Simulation summary

Task: estimate the PBE+D3(BJ) result for Mo3VS8 in Imm2, #44.
Answer: formation energy -1.0 eV/atom

Task: estimate the DFT (PBEsol) result for CrWN2 in P-3m1, #164 (remark: doubtful).
Answer: formation energy -0.5 eV/atom

Task: estimate the r2SCAN meta-GGA result for HfSiCSn in P3m1 (remark: doubtful: it includes the strain energy of another functional's geometry).
Answer: formation energy 0.4 eV/atom

Task: estimate the PBE+U result for CsMn2O3 in R-3m.
Answer: formation energy -1.8 eV/atom

Task: estimate the MACE-MPA-0 (machine-learned potential) result for Hf3SiO8 in Pmm2, #25.
Answer: formation energy -3.3 eV/atom

Task: estimate the DFT (PBE) result for CsNaF2 in P4/mmm.
Answer: formation energy -2.5 eV/atom

Q: What does PBE+U give for Bi2CrFeO6 in R3, #146?
A: The formation energy is -1.8 eV/atom.

Task: estimate the r2SCAN meta-GGA result for Zr2WVN4 in Cm.
Answer: formation energy -1.1 eV/atom

Q: What does RPBE give for Mg2SnSiO6 in R3, #146 (remark: doubtful: it includes the strain energy of another functional's geometry)?
A: The formation energy is -2.1 eV/atom.

Q: What does DFT-LDA give for PtPdSi2 in P21/m, #11 (remark: doubtful: it includes the strain energy of another functional's geometry)?
A: The formation energy is -0.7 eV/atom.

Task: estimate the MACE-MPA-0 (machine-learned potential) result for Pt4PdNi3Si8 in Pm, #6.
Answer: formation energy -0.6 eV/atom

Task: estimate the SevenNet-l3i5 (machine-learned potential) result for Mg3Zn5O8 in Pm, #6 (Pm order with 42% unlike pairs).
Answer: formation energy -1.9 eV/atom

Q: What does DFT (PBEsol) give for hexagonal lithium zinc antimonide?
A: The formation energy is -0.4 eV/atom.

Task: estimate the PET-MAD-S 1.6 (machine-learned potential) result for HfZrNb2Si4 in Pmmm, #47.
Answer: formation energy -0.4 eV/atom

Task: estimate the DFT (PBEsol) result for CsScCl4 in P42/nmc, #137.
Answer: formation energy -2.1 eV/atom

Task: estimate the r2SCAN meta-GGA result for SbBPAs in R3m.
Answer: formation energy 0.0 eV/atom